First-principles data

Formula, Case, Method, Remark, Result
α-cristobalite SiO2(101) with 4.9 single silanols per nm², "reaction O-WF5* + ZnEt2 → O-WEtF4* + ZnEtF (ligand swap with a co-reactant; following O-H* + WF6 → O-WF5* + HF; the grafted W is bonded to one O of the surface), 1.63 nm² cell", transition-state theory on HSE06-D3(BJ)//r²SCAN+rVV10 with a ωB97M-V cluster correction, not checked against measurements; a higher saddle may lie on the way; the products lie above the transition state, "log10 of the rate constant of crossing the barrier in s⁻¹ (from the adsorbed state, 100 °C) 2.8; log10 of the rate constant of crossing the barrier in s⁻¹ (from the adsorbed state, 200 °C) 4.6; log10 of the rate constant of crossing the barrier in s⁻¹ (from the adsorbed state, 300 °C) 5.8; log10 of the rate constant of crossing the barrier in s⁻¹ (from the adsorbed state, 400 °C) 6.7"
H-terminated Si(001)-(2×1) except at the reaction site, "reaction SiH2CH3* + H* → SiH2* + CH4(g) (elimination from an adsorbed fragment; the group's CH3 leaves with the other site's H) at the two atoms of one dimer (Si-SiH2CH3 and Si-H), slab model with a 2.36 nm² lateral cell", transition-state theory on HSE06-D3(BJ)//r²SCAN+rVV10, "not checked against measurements; may be too high, as the path was followed without spin", log10 of the rate constant of crossing the barrier in s⁻¹ (400 °C) -7.9; log10 of the rate constant of crossing the barrier in s⁻¹ (600 °C) -3.1; log10 of the rate constant of crossing the barrier in s⁻¹ (800 °C) -0.1; log10 of the rate constant of crossing the barrier in s⁻¹ (1000 °C) 1.9
(100) HfF4 with one additional HfF4 unit, "ligand transfer F* + Si(CH3)4 → CH3* + SiF(CH3)3, which hands CH3 to the added Hf atom (originally bonded to 6 F), periodic surface cell, 1.52 nm² in area", transition-state theory on rev-vdW-DF2//r²SCAN+rVV10, r2SCAN+rVV10 missed its lab check on barriers, "log10 of the rate constant of crossing the barrier in s⁻¹ (from the adsorbed state, 150 °C) -4.8; log10 of the rate constant of crossing the barrier in s⁻¹ (from the adsorbed state, 250 °C) -1.5; log10 of the rate constant of crossing the barrier in s⁻¹ (from the adsorbed state, 350 °C) 0.7"
Si0.5Ge0.5(100)-(2×1) slab with every dimer atom bonded to a single Cl, "etch step (*Si)GeCl3 + *Si-Cl → *Si-*Si + GeCl4(g), where the two that stay were already bonded before the step (GeCl4 leaving, with a neighbour's Cl; once the site has reacted with 2 Cl2), one Ge at the site coordinated before the step to Cl at 2.17, 2.17 and 2.17 Å and Si at 2.52 Å, 1.22 nm² simulation cell", transition-state theory on rev-vdW-DF2//r²SCAN+rVV10, r2SCAN+rVV10 missed its lab check on barriers; a lower path may exist; includes the strain of a crowded layer; one random arrangement of the alloy, log10 of the rate constant of crossing the barrier in s⁻¹ (25 °C) 10.4
clean Si(001)-(2×1) surface with one Ga substituted just below the reaction site, "reaction PH3(g) → PH2* + H* (dissociative adsorption) at the two atoms of one dimer (bare Si and bare Si), slab model with a 2.36 nm² lateral cell", transition-state theory on RPBE//r²SCAN+rVV10, r2SCAN+rVV10 missed its lab check on barriers; the adsorbed state is at another site, "log10 of the rate constant of crossing the barrier in s⁻¹ (from the adsorbed state, 400 °C) 7.9; log10 of the rate constant of crossing the barrier in s⁻¹ (from the adsorbed state, 600 °C) 8.9; log10 of the rate constant of crossing the barrier in s⁻¹ (from the adsorbed state, 800 °C) 9.6; log10 of the rate constant of crossing the barrier in s⁻¹ (from the adsorbed state, 1000 °C) 10.1"
"hydroxylated α-Al2O3(0001), with 15.3 bridging OH per nm²", "reaction O-H* + O-SiH2Cl* → (O)2SiH2* + HCl (later ligand exchange; following O-H* + SiH2Cl2 → O-SiH2Cl* + HCl; the grafted Si is bonded to one O of the surface), 1.37 nm² cell", transition-state theory on RPBE//r²SCAN+rVV10, r2SCAN+rVV10 missed its lab check on barriers; the products lie above the transition state, log10 of the rate constant of crossing the barrier in s⁻¹ (100 °C) 4.2; log10 of the rate constant of crossing the barrier in s⁻¹ (200 °C) 5.9; log10 of the rate constant of crossing the barrier in s⁻¹ (300 °C) 7.0; log10 of the rate constant of crossing the barrier in s⁻¹ (400 °C) 7.8
otherwise uncovered (10-10) surface of In0.25Ga0.75N, "reaction H* + H* → H2(g) (recombinative desorption) at two bonded surface atoms (Ga-H and N-H), slab model with a 1.39 nm² lateral cell", transition-state theory on RPBE//r²SCAN+rVV10, r2SCAN+rVV10 missed its lab check on barriers; one random arrangement of the alloy, log10 of the rate constant of crossing the barrier in s⁻¹ (700 °C) 1.8; log10 of the rate constant of crossing the barrier in s⁻¹ (900 °C) 3.8; log10 of the rate constant of crossing the barrier in s⁻¹ (1100 °C) 5.2
Nb(110) with 4.9 Cl per nm² on its terrace, "etch step *NbCl3 + *Cl → NbCl4(g) (the Nb is an adatom, and takes Cl from the terrace), 1.23 nm² cell", transition-state theory on rev-vdW-DF2//r²SCAN+rVV10, not checked against measurements; the products lie above the transition state, log10 of the rate constant of crossing the barrier in s⁻¹ (25 °C) -0.3; log10 of the rate constant of crossing the barrier in s⁻¹ (250 °C) 5.5; log10 of the rate constant of crossing the barrier in s⁻¹ (600 °C) 8.5